Calculated properties

1. Ti₂NbPt₃ (Imma, no. 74): DFT (PBEsol) bulk modulus K 229 GPa
2. Sn₂Se₃ (R3̄c, no. 167), (101̄1) slab, thickness t = 8.7 Å: vdW-DF2 work function Φ 5.40 eV
3. Ba2Mg4InGa3 (P-4m2), Ge substituting for In, 1 in 4: optB88-vdW D(E) averaged from about 0.4 eV below to about 0.4 eV above E_F 0.633 states/eV per atom
4. Ni₆AuAg₃InSn (P3m1, no. 156): PET-OMat-S (machine-learned potential) enthalpy of formation 0.05 eV per atom
5. Sn2NiF6 (P-3), (10-10) surface, 10.1 Å film: DFT (PBEsol) calculated band-gap energy 0.92 eV
6. GaAlTe₃ (Cc, no. 9), (010) slab, thickness t = 12.6 Å: DFT (r2SCAN) VBM depth below vacuum 5.19 eV
7. Ti₇Ni₃ (P6₃mc, no. 186): r²SCAN+rVV10 D(E) averaged from about 0.4 eV below to about 0.4 eV above E_F 1.208 states/eV per atom
8. RhCu₄Al₅ (P4/m, no. 83): vdW-DF (remark: doubtful: it includes the strain energy of another functional's geometry) enthalpy of formation -0.30 eV per atom
9. MoNi₃ (P6₃/mmc, no. 194), Co substitutional on Mo, substituted fraction x = 1/6: MACE-MPA-0 (machine-learned potential) substitution energy E_sub 0.34 eV
10. Ag₇HgAl₄ (C2/m, no. 12), distant pair: rev-vdW-DF2 D(E) averaged from about 0.4 eV below to about 0.4 eV above E_F 0.258 states/eV per atom
11. CaRuRhC₂ (I4̄m2, no. 119), (100) slab, thickness t = 7.4 Å: r²SCAN+SOC surface energy σ 1.43 J/m^2
12. TiMnTe₈ (P422, no. 89): DFT-LDA enthalpy of formation -0.14 eV per atom
13. NbRu2Fe (P4/mmm), (110) surface, 11.0 Å film: DFT (PBEsol) work function Φ 4.71 eV
14. TaNbCrRu (P4mm, no. 99), (110) slab, thickness t = 10.9 Å: DFT (r2SCAN) (remark: doubtful: the cells may be in different spin or electronic states, so their differences needn't come from the stated change) geometric slab thickness excluding atomic radii 8.864 Å, shortest interatomic distance d_min 2.499 Å
15. HfPd₃ (Pm3̄m, no. 221), neutral Pd-on-Hf antisite defect, supercell size: 32 atoms: DFT (r2SCAN) (remark: doubtful) D(E) averaged from about 0.4 eV below to about 0.4 eV above E_F 0.288 states/eV per atom
16. AgBF5 (P4/n): r²SCAN-L D(E) averaged from about 0.4 eV below to about 0.4 eV above E_F 0.147 states/eV per atom